Computed values

* extra H atom at an interstitial site near the amorphous HfO2/amorphous InGaZn4O7 interface, 1.6 Å into the amorphous InGaZn4O7 from interface 2, bonded to 1 O at charge +1, bonded to 1 Hf + 2 Zn at charge -1: hybrid DFT (HSE06) (remark: one site in one model; one charge is only metastable; its depth differs with its charge; this method missed its lab check) thermodynamic transition level ε(+1/-1) relative to the valence band maximum of amorphous InGaZn4O7 3.78 eV, (+1/-1) charge transition level below the CBM of amorphous InGaZn4O7 -1.30 eV, thermodynamic transition level ε(+1/-1) relative to the valence band maximum of amorphous HfO2 3.80 eV, (+1/-1) charge transition level below the CBM of amorphous HfO2 1.76 eV
* an O vacancy with added 2 H near the interface of amorphous Al2O3 on amorphous InGaZn4O7, 1.0 Å into the amorphous InGaZn4O7 from interface 1: DFT (r2SCAN) (remark: one site in one model; one charge is only metastable; the same calculation in HSE06 missed its lab check) thermodynamic transition level ε(+2/+1) relative to the valence band maximum of amorphous InGaZn4O7 3.96 eV